Mn occupying Ru sites at the coincidence-lattice interface of RuAl(110) against Ti-terminated TiN(111), minimum-energy site, areal solute density 1/1.64 nm⁻², commensurate 13:21 surface cells, θ = 11.3°, ε(TiN) = 1.7%, -1.2% / r2SCAN (remark: an idealized interface, with no sites tried inside the TiN) / d_min(Mn-Al) at the Mn solute: 2.60 Å / d_min(Mn-Ru) at the Mn solute: 2.77 Å / Mn solute charge from Bader analysis: 0.10 e / Hirshfeld magnetic moment on the Mn solute atom: 3.40 μ_B / volume of the Voronoi polyhedron around the Mn solute: 14.0 Å3